Computed values

Crystal; Case; Theory; Remark; 0 K thermochemical threshold energy [eV]
the gas-phase ion-pair formation e⁻ + MoH2Cl → MoHCl⁺ (rearranged) + H⁻ + e⁻; -; r²SCAN-D4//ωB97X-D3(BJ); not checked against measurements; 10.13
gas-phase dissociative ionization e⁻ + SiMe2(OH)2 → SiMe(OH)2 + CH3⁺ + 2 e⁻; -; r²SCAN-D4//ωB97X-D3(BJ); not checked against measurements; 13.87
gas-phase electron-impact dissociative ionization WBr3 + e⁻ → Br⁺ + WBr2 + 2e⁻; -; PBE0-D3(BJ)//ωB97X-D3(BJ); not checked against measurements; 15.56
the gas-phase ion-pair formation e⁻ + CH2=CMeCOOMe → CH3C(CH2)CO2⁻ + CH3⁺ + e⁻; parent molecule: methyl methacrylate; r²SCAN-D4//ωB97X-D3(BJ); not checked against measurements; 10.30
the gas-phase dissociative ionization e⁻ + C5Me5H → C5Me5⁺ + H + 2 e⁻; parent molecule: pentamethylcyclopentadiene; r²SCAN-D4//ωB97X-D3(BJ); -; 9.66
the gas-phase dissociative electron attachment e⁻ + IrO2F2 → IrO2F + F⁻; -; ωB97M-V//ωB97X-D3(BJ); not checked against measurements; -1.22
the gas-phase ion-pair formation e⁻ + LaCp2 → LaCp⁺ + Cp⁻ + e⁻; -; r²SCAN-D4//ωB97X-D3(BJ); not checked against measurements; 7.25
the gas-phase dissociative electron attachment e⁻ + (CF3)2C=CH2 → CF3CCH2⁻ + CF3; parent molecule: hexafluoroisobutene; r²SCAN-D4//ωB97X-D3(BJ); not checked against measurements; 2.44
gas-phase dissociative electron attachment e⁻ + tBuNH2 → NHtBu + H⁻; parent molecule: tert-butylamine; r²SCAN-D4//ωB97X-D3(BJ); not checked against measurements; 3.36
electron-impact ion-pair formation from gas-phase Se(SH) giving Se⁺ + SH⁻; -; CCSD(T)//ωB97X-D3(BJ); not checked against measurements; 9.94
the gas-phase dissociative ionization e⁻ + Mo(iPr)Cl5 → MoCl5⁺ + iPr + 2 e⁻; -; PBE0-D3(BJ)//ωB97X-D3(BJ); not checked against measurements; 9.59
e + Si(CF3)Cl2 → Cl + Si(CF3)Cl+ + 2e (dissociative ionization, gas phase); -; r²SCAN-D4//ωB97X-D3(BJ); not checked against measurements; 12.75
dissociative electron capture by gaseous SiF3(OH) to give SiF2(OH) + F⁻; -; PBE0-D3(BJ)//ωB97X-D3(BJ); not checked against measurements; 3.54
dissociative electron capture by gaseous C4H2 to give CHCCC + H⁻; parent molecule: butadiyne; r²SCAN-D4//ωB97X-D3(BJ); not checked against measurements; 4.71
the gas-phase ion-pair formation e⁻ + TaH2Cl → TaHCl⁺ + H⁻ + e⁻; -; CCSD(T)//ωB97X-D3(BJ); not checked against measurements; 9.98
dissociative electron capture by gaseous AsH(CF3) to give As(CF3) + H⁻; -; r²SCAN-D4//ωB97X-D3(BJ); not checked against measurements; 2.26
dissociative electron capture by gaseous YOF to give YF + O⁻; -; B2GP-PLYP-D3(BJ)//ωB97X-D3(BJ); not checked against measurements; 4.77
the gas-phase dissociative ionization e⁻ + RhH(OAc)2 → Rh(OAc)2⁺ + H + 2 e⁻; -; r²SCAN-D4//ωB97X-D3(BJ); "not checked against measurements; a ground state's spin is unsure"; 10.98
gas-phase dissociative ionization e⁻ + GaMe2(SiMe3) → GaMe2⁺ + SiMe3 + 2 e⁻; -; r²SCAN-D4//ωB97X-D3(BJ); not checked against measurements; 8.75
gas-phase dissociative electron attachment e⁻ + SnH2(iPr) → SnH(iPr)⁻ + H; -; ωB97M-V//ωB97X-D3(BJ); not checked against measurements; 1.02
gas-phase dissociative ionization e⁻ + SbEt3 → SbEt2⁺ + C2H5 + 2 e⁻; -; PBE0-D3(BJ)//ωB97X-D3(BJ); not checked against measurements; 9.51
OH⁻ formation from HfCl(OH)2 by gas-phase DEA with loss of neutral HfCl(OH); -; ωB97M-V//ωB97X-D3(BJ); "not checked against measurements; the spin-orbit correction may lower a closed shell slightly too much"; 3.73
gas-phase dissociative electron attachment e⁻ + MoPhCl5 → MoPhCl4 + Cl⁻; -; B2GP-PLYP-D3(BJ)//ωB97X-D3(BJ); not checked against measurements; -2.08
dissociative electron capture by gaseous VOCl2 to give VOCl⁻ and atomic chlorine; -; CCSD(T)//ωB97X-D3(BJ); "not checked against measurements; some of this molecule's thresholds have a large triples correction"; 2.50
gas-phase dissociative electron attachment e⁻ + ZrCl3(OEt) → ZrCl2(OEt) + Cl⁻; -; r²SCAN-D4//ωB97X-D3(BJ); not checked against measurements; 1.46
electron-induced heterolysis MoF(OH) → MoF⁺ + OH⁻ in the gas phase; -; B2GP-PLYP-D3(BJ)//ωB97X-D3(BJ); not checked against measurements; 10.40
gas-phase dissociative electron attachment e⁻ + MoOCl(OEt) → MoOCl + OEt⁻; -; ωB97M-V//ωB97X-D3(BJ); not checked against measurements; 2.52
the gas-phase ion-pair formation e⁻ + WO2H2 → W(O)H2⁺ + O⁻ + e⁻; -; ωB97M-V//ωB97X-D3(BJ); not checked against measurements; 14.27
dipolar dissociation (DD) channel e⁻ + SiFClBr2 → Cl⁻ + [SiFBr2]⁺ + e⁻ (gas phase); -; r²SCAN-D4//ωB97X-D3(BJ); not checked against measurements; 9.02
gas-phase dissociative ionization e⁻ + TiCp(NMe2) → TiCp⁺ + NMe2 + 2 e⁻; -; r²SCAN-D4//ωB97X-D3(BJ); not checked against measurements; 9.13
gas-phase dissociative ionization e⁻ + SnCl3(OPh) → SnCl3⁺ + OPh + 2 e⁻; -; r²SCAN-D4//ωB97X-D3(BJ); not checked against measurements; 10.88
gas-phase ion-pair formation e⁻ + MeCpH → C5H5⁺ (SMILES [C]1=CC=CC1) + CH3⁻ + e⁻; parent molecule: 1-methylcyclopentadiene; ωB97M-V//ωB97X-D3(BJ); "not checked against measurements; a ground state's spin is unsure"; 12.80